{"compound": "Sr2CmOsO6", "space_group": "#14", "method": "r²SCAN", "distance between the nearest osmium and oxygen atoms [Å]": 1.97, "minimum Cm–O interatomic distance [Å]": 2.29, "distance between the nearest strontium and oxygen atoms [Å]": 2.53}
{"compound": "FrTa(PO4)2", "space_group": "#12", "method": "r²SCAN", "distance between the nearest phosphorus and oxygen atoms [Å]": 1.48, "distance between the nearest tantalum and oxygen atoms [Å]": 1.94, "distance between the nearest francium and oxygen atoms [Å]": 3.23}
{"compound": "Ag2Au", "space_group": "#8", "method": "r²SCAN", "distance between the nearest silver and gold atoms [Å]": 2.88, "distance between nearest silver atoms [Å]": 2.89, "distance between nearest gold atoms [Å]": 2.89}
{"compound": "Ti3Ru2Ag", "space_group": "#123", "method": "r²SCAN", "distance between the nearest titanium and ruthenium atoms [Å]": 2.63, "distance between the nearest titanium and silver atoms [Å]": 2.87}
{"compound": "La12Co6Au", "space_group": "#204", "method": "r²SCAN", "distance between nearest cobalt atoms [Å]": 2.28, "distance between the nearest lanthanum and cobalt atoms [Å]": 2.77, "distance between the nearest lanthanum and gold atoms [Å]": 3.66}
{"compound": "Cs2TlCu2F7", "space_group": "#139", "method": "r²SCAN", "distance between the nearest copper and fluorine atoms [Å]": 1.90, "distance between the nearest thallium and fluorine atoms [Å]": 2.89, "distance between the nearest cesium and fluorine atoms [Å]": 2.97}
{"compound": "Cs3NiH5", "space_group": "P4/mbm", "method": "r²SCAN", "distance between the nearest nickel and hydrogen atoms [Å]": 1.53, "distance between the nearest cesium and hydrogen atoms [Å]": 2.95}
{"compound": "BaRh(PO4)2", "space_group": "C2/m", "method": "r²SCAN", "distance between the nearest phosphorus and oxygen atoms [Å]": 1.51, "distance between the nearest rhodium and oxygen atoms [Å]": 1.95, "distance between the nearest barium and oxygen atoms [Å]": 2.78}
{"compound": "ZrFeGe3", "space_group": "#57", "method": "r²SCAN", "distance between the nearest iron and germanium atoms [Å]": 2.46, "distance between nearest germanium atoms [Å]": 2.66, "distance between the nearest zirconium and germanium atoms [Å]": 2.80}
{"compound": "Sr4As2Se", "space_group": "#227", "method": "r²SCAN+rVV10", "distance between the nearest strontium and arsenic atoms [Å]": 3.08, "distance between the nearest strontium and selenium atoms [Å]": 3.08}
{"compound": "RbCeMnTe3", "space_group": "#63", "method": "r²SCAN+rVV10", "distance between the nearest manganese and tellurium atoms [Å]": 2.70, "distance between the nearest cerium and tellurium atoms [Å]": 3.19, "distance between the nearest rubidium and tellurium atoms [Å]": 3.66}
{"compound": "Ti3Au2Ga", "space_group": "#123", "method": "r²SCAN", "distance between the nearest titanium and gallium atoms [Å]": 2.79, "distance between the nearest titanium and gold atoms [Å]": 2.86}